First-principles data

Compound & Space group & Theory & Remark & Mixing energy relative to BeZnI$_4$ and BeZnBr$_4$ in the I222 structure [meV/atom] \\
\hline
BeZnI$_2$Br$_2$ & C2 & PBEsol+D3(BJ) & doubtful: it includes the strain energy of another functional's geometry & 5.154 \\